Simulation summary

r2SCAN+rVV10 predicts that Yb<sub>2</sub>BaSb<sub>2</sub> (space group No. 164) has a states at the Fermi level of 0.90 per eV per atom. GW (G0W0 from r2SCAN) predicts that AlTe (space group No. 194) has a calculated band gap of 1.94 eV. DFT (r2SCAN) gives Mg3Pd5Ag (space group P63/mcm) a unscreened plasma energy of free electrons of 5.42 eV, a plasmonic quality −ε1/ε2 at 633 nm of 0.48, a sunlight absorbed by an opaque piece of 33 %, a daylight through a 10 nm film of 32 %, a width of hyperbolic range of 0.00 eV and a mean interband ε2 from 800 to 2500 nm of 27. DFT (r2SCAN) predicts that In<sub>4</sub>Au<sub>2</sub>Nd (space group No. 62) has a width of hyperbolic range of 0.00 eV and a mean interband ε2 from 800 to 2500 nm of 44. r2SCAN+rVV10 predicts that BaSnTe3 (space group C2/m) has a hole mass (at 4° from [101]) of 0.37 m_e, a hole mass (along b) of 0.95 m_e and a hole mass (at 24° from c) of 1.0 m_e. r2SCAN+rVV10 shifted to the HSE06 gap gives ordered Ta<sub>0.5</sub>Nb<sub>0.5</sub>Se<sub>2</sub> (space group No. 187) a refractive index at long wavelengths of 4.72, an electronic permittivity of 22.3, a refractive index at 589 nm of 2.94, a birefringence at long wavelengths of 1.382, a birefringence at 589 nm of 0.681 and an onset of direct absorption at 1 per μm of 0.55 eV. DFT (r2SCAN) predicts that Ga<sub>3</sub>PdBa (space group No. 107) has a colour CIELAB (L*) of 84, a colour CIELAB (a*) of -1, a colour CIELAB (b*) of 11 and a colour CIELAB (C*) of 11. DFT (r2SCAN) predicts that MnMoV<sub>4</sub> (space group No. 123) has a width of hyperbolic range of 0.00 eV and a mean interband ε2 from 800 to 2500 nm of 50. r2SCAN+rVV10 gives Bi3GaTe6 (space group Cmc21) a calculated band gap of 0.49 eV. r2SCAN+rVV10 predicts that KNa2NpCl6 (space group R3) has an energy above hull of 60 meV/atom, a cohesive energy of 3.88 eV/atom, a density of 3.15 g/cm³ and a formation energy with spin-orbit coupling of -2.262 eV/atom. DFT (r2SCAN) gives PdRuO4 (space group Cmmm) a density of 7.06 g/cm³. DFT (r2SCAN) gives Zn<sub>2</sub>Cu<sub>5</sub>Pd (space group No. 55) a calculated band gap of 0.00 eV.